Simulation summary

| Compound | Case | Functional | Quadrupole coupling eQVzz/h of ²⁷Al [MHz] | Net spin on the atom (in its Voronoi cell) [electrons] |
|---|---|---|---|---|
| 2H-AlN | Ga on the Al site adjacent to Zn on the Al site (GaAl–ZnAl), charge +1, spin 1, about Cs symmetry, nucleus: Al with 4 N at 1.87 to 1.91 Å, 1.91 Å from the atom with the most spin | DD-PBE0 on HSE06 geometries | 4.43 | -0.002 |